First-principles data

InGeGaTe3 (space group Fmm2)
functional: DFT-HSE06
density of states within about 0.4 eV of the Fermi level: 0.287 states/eV per atom

tetragonal Y<sub>3</sub>AgZn<sub>2</sub> (space group P4/mmm)
functional: WC
density of states within about 0.4 eV of the Fermi level: 0.877 states/eV per atom

orthorhombic Pt<sub>3</sub>Zn (space group Fmmm)
functional: SCAN+rVV10
density of states within about 0.4 eV of the Fermi level: 0.929 states/eV per atom

FeSi (space group Pm-3m)
functional: r2SCAN+rVV10
remark: doubtful: the average over energy may be far from the value at the Fermi level itself, and can even change the other way
density of states within about 0.4 eV of the Fermi level: 0.504 states/eV per atom